Compound & Space group & Functional & Computed smallest direct gap [eV] & Harmonic mean of the directional hole effective masses [m₀] \\
\hline
Zn4CdSe4Te & Cm, #8 & HSE06 hybrid DFT & 1.802 & 0.303 \\